Crystal  Symmetry  Case  Method  Remark  Binding energy of interstitial nitrogen to the vacancy excluding ZPE (positive for attraction) [eV]  N–vacancy binding energy (relative to interstitial N, positive for attraction, with r2SCAN ZPE correction) [eV]
VSi2 (vanadium silicide)  P6_222  N trapped at a vacancy of V, N next to 4 Si  RPBE on rescaled r2SCAN geometries  not checked against measurements  0.72  0.76
Re  P6_3/mmc  N trapped at a vacancy, N next to 5 Re  RPBE on rescaled r2SCAN geometries  not checked against measurements  1.00  1.00